Q: What does RPBE//r²SCAN+rVV10 give for the etch step (*Si)2CF2 + HF(g) → (*Si)CHF2 + *SiF (HF breaking the C-Si back bond; once the site has reacted with 1 F2; C in place of the reacting Si atom) on Si(100)-(2×1), with one F on each dimer atom (1.18 nm² cell) (remark: not checked against measurements)?
A: The initial-state adsorption energy Ead (negative for binding) is 0.12 eV and the reaction energy from separated reactants to product is -0.70 eV.

Task: estimate the ωB97M-V//r²SCAN+rVV10 with a CCSD(T) cluster correction result for the reaction N-H* + SiMe3(NMe2) → N-SiMe3* + HNMe2 (first ligand exchange) on β-Si3N4(0001) with 6.0 NH2 and 6.0 NH per nm² (1.50 nm² cell) (remark: not checked against measurements).
Answer: pre-reaction adsorption energy, negative when bound -0.54 eV, reaction energy after desorption of the gaseous product, relative to the separated reactants -0.42 eV, E_rxn with the gaseous product still adsorbed, relative to the separated reactants -0.76 eV and energy of desorption of the gaseous product 0.34 eV

Task: estimate the r²SCAN+rVV10 result for the reaction SiH2Cl2(g) → SiH2Cl* + Cl* (dissociative adsorption) at two neighbouring top atoms (bare Si and bare Si) on otherwise H-covered 4H-SiC(0001) (0.98 nm² surface cell) (remark: not checked against measurements; its electronic state is in doubt).
Answer: pre-reaction adsorption energy, negative when bound -0.28 eV and reaction energy relative to the separated reactants -3.02 eV

Task: estimate the ωB97M-V//r²SCAN+rVV10 result for the etch step (*O)2Si(OH)2 + HF(g) → (*O)2SiF(OH) + H2O(g) (HF replacing OH) on amorphous SiO2 (4.1 OH/nm²) (one Si at the site coordinated before the step to O at 1.60, 1.63, 1.64 and 1.64 Å, 1.45 nm² simulation cell) (remark: not checked against measurements; one patch of a glass that a learned potential made; one site of one small amorphous model; the surface is metastable, as it has a lower form).
Answer: binding energy of the reactant on the surface before reaction (negative if bound) -0.54 eV, ΔEr from isolated reactants to desorbed products -0.23 eV, overall reaction energy at the most favorable site found, separated reactants to separated products -0.29 eV, energy change from the separated reactants to the products as adsorbed, desorption not included -0.40 eV and ΔE_des of the gaseous product 0.16 eV

Q: What does r²SCAN+rVV10 give for the etch step (*Ge)2SiF2 + HF(g) → (*Ge)SiF3 + *GeH (HF breaking the Si-Ge back bond; once the site has reacted with 1 HF) on (100)-(2×1) Si0.5Ge0.5 with one H on each dimer atom (Si site with initial d(Si–F) = 1.60, 1.60 Å and d(Si–Ge) = 2.37, 2.37 Å, 1.22 nm² supercell) (remark: not checked against measurements; one random arrangement of the alloy)?
A: The binding energy of the reactant on the surface before reaction (negative if bound) is -0.30 eV and the reaction energy from the separated reactants to the product is -1.16 eV.

Q: What does RPBE//r²SCAN+rVV10 give for the etch step *Hf + *OH + HF(g) → *Hf-F + H2O(g) (HF turning OH into H2O) on hydroxylated monoclinic HfO2(001), with 7.6 bridging OH per nm² (1.06 nm² surface cell) (remark: not checked against measurements)?
A: The binding energy of the reactant on the surface before reaction (negative if bound) is -0.25 eV, the ΔEr from isolated reactants to desorbed products is -0.39 eV, the overall reaction energy at the most favorable site found, separated reactants to separated products is -0.57 eV and the energy change from the separated reactants to the products as adsorbed, desorption not included is -0.37 eV.

Task: estimate the ωB97M-V//r²SCAN+rVV10 result for the ligand transfer F* + AlCl3 → Cl* + AlFCl2, which hands Cl to a top Zr atom (originally bonded to 6 F) on β-ZrF4(100) (1.54 nm² cell) (remark: not checked against measurements).
Answer: binding energy of the reactant on the surface before reaction (negative if bound) -1.75 eV, ΔEr from isolated reactants to desorbed products 0.04 eV, energy change from the separated reactants to the products as adsorbed, desorption not included -1.85 eV and ΔE_des of the gaseous product 1.89 eV

Task: estimate the rev-vdW-DF2//r²SCAN+rVV10 result for the reaction Ga(CH3)3(g) → Ga(CH3)2* + CH3* (dissociative adsorption; Ga(CH3)2 goes to the N atom and CH3 to the Ga atom) at two bonded surface atoms (bare Ga and bare N) on clean GaN(10-10), strained by +3.0% in its plane (1.40 nm² cell) (remark: not checked against measurements).
Answer: pre-reaction adsorption energy, negative when bound -1.27 eV and reaction energy relative to the separated reactants -2.20 eV

Q: What does r²SCAN+rVV10 give for the etch step HBr(g) → Br (on 2 Mo) + H (on 1 N) (HBr splitting its H-Br bond, starting over Mo and N) on bare (001) surface of β-Mo2N (1.44 nm² surface cell) (remark: not checked against measurements; r2SCAN+rVV10's magnetism here may be an artefact; the surface is metastable, as it has a lower form)?
A: The binding energy of the reactant on the surface before reaction (negative if bound) is -0.52 eV and the reaction energy from the separated reactants to the product is -2.03 eV.

Q: What does RPBE//r²SCAN+rVV10 give for the etch step *GaCl2 + *O + HCl(g) → *GaCl2-Cl + *O-H (HCl splitting its H-Cl bond; once the site has reacted with 2 HCl) on clean surface of amorphous InGaZnO4 (1.16 nm² surface cell) (remark: not checked against measurements; one patch of a glass that a learned potential made)?
A: The binding energy of the reactant on the surface before reaction (negative if bound) is -0.32 eV.

Q: What does HSE06-D3(BJ)//r²SCAN+rVV10 give for the reaction GaCl3(g) + H* → GaCl2* + HCl(g) (exchange with a surface group; the two bonds swap partners) at a surface Ge atom on H-covered Ge(001)-2×1 (2.56 nm² cell) (remark: not checked against measurements)?
A: The pre-reaction adsorption energy, negative when bound is -0.97 eV, the reaction energy after desorption of the gaseous product, relative to the separated reactants is -0.19 eV, the E_rxn with the gaseous product still adsorbed, relative to the separated reactants is -0.61 eV and the energy of desorption of the gaseous product is 0.42 eV.

Task: estimate the ωB97M-V//r²SCAN+rVV10 result for the reaction CBr4(g) → CBr3* + Br* (dissociative adsorption; CBr3 goes to the In atom and Br to the P atom) at the two atoms of one dimer (bare In and bare P) on clean InP(001) with the (2×4) mixed-dimer reconstruction (2.77 nm² surface cell) (remark: not checked against measurements).
Answer: pre-reaction adsorption energy, negative when bound -0.52 eV, reaction energy relative to the separated reactants -1.43 eV and E_rxn at the most stable site found (product vs. separated reactants) -2.79 eV